With r²SCAN+rVV10, we obtain for the reaction N2H4(g) → NH2* + NH2* (dissociative adsorption; NH2 goes to the Ga atom and NH2 to the N atom) at two top atoms that surface each other across a trough (bare Ga and bare N) on clean GaN(10-10) (1.32 nm² cell) a Bader charge of the reacting Ga atom at the transition state of 1.73 e.
With r²SCAN+rVV10, we obtain for the reaction Zn(CH3)2(g) → ZnCH3* + CH3* (dissociative adsorption; ZnCH3 goes to the As atom and CH3 to the Ga atom) at two top atoms that surface each other across a trough (bare Ga and bare As) on clean GaAs (110) facet (cell cross-section 1.35 nm² parallel to the surface) a Bader charge of the reacting Ga atom at the transition state of 0.82 e, a Bader charge of the reacting As atom at the transition state of -0.77 e, a Bader charge of the reacting Zn atom at the transition state of 0.82 e and a Bader charge of the reacting C atom at the transition state of -0.56 e.